Computed values

LaAl2Si2 (P-3m1) by DFT (PBEsol) -> magnetic moment 0.0 μB per atom
Na2HgSnS4 (I-42m) by r2SCAN meta-GGA -> density 3.80 g cm⁻³, E_compound − E_competing phases 56 meV atom⁻¹, cohesive energy of the solid 2.99 eV atom⁻¹
IrBe2Zn (#225) by r2SCAN meta-GGA -> formation enthalpy -0.3 eV atom⁻¹
cubic gallium(III) phosphide by r2SCAN with independent particles and r2SCAN's gap, where absorption reaches 1 per μm (remark: by direct transitions alone, 0.58 eV above the indirect gap) -> E(α = 1 μm⁻¹) 2.42 eV
AlSiTe (#166) by r2SCAN+rVV10 -> density 3.73 g cm⁻³, E_compound − E_competing phases 1 meV atom⁻¹, cohesive energy of the solid 3.98 eV atom⁻¹
Sr3MoO6 (R-3) by r2SCAN meta-GGA -> ε_elec from r2SCAN 4.20
BPO4 (Pa-3) by HSE06 hybrid DFT -> calculated E_gap 9.2 eV
GaSiS (#166) by HSE06 hybrid DFT -> calculated E_gap 1.8 eV
W2O5Cl2 (#12) by HSE06 hybrid DFT -> calculated E_gap 3.2 eV
HoMo6S8 (R-3) by r2SCAN+rVV10 -> density 6.19 g cm⁻³, E_compound − E_competing phases -24 meV atom⁻¹, DOS(EF) 0.36 per eV per atom
PbSn3Se2S2 (#6) by rev-vdW-DF2 -> magnetic moment 0.0 μB per atom
K2Pd3Bi3 (P-6m2), no spin by r2SCAN+rVV10 -> volume 30 Å³/atom